DFT results

* AgAuIn in P4/nmm: r²SCAN interband part of Im ε(ω) at a photon energy of 0.5 eV 51, interband part of Im ε(ω) at a photon energy of 0.75 eV 51, interband part of Im ε(ω) at a photon energy of 1 eV 29, interband part of Im ε(ω) at a photon energy of 1.25 eV 18, interband part of Im ε(ω) at a photon energy of 1.5 eV 14, interband part of Im ε(ω) at a photon energy of 2 eV 8.9
* La2PdI2 in R-3m: r2SCAN+rVV10 nearest-neighbour La–Pd distance 2.99 Å, nearest-neighbour La–I distance 3.32 Å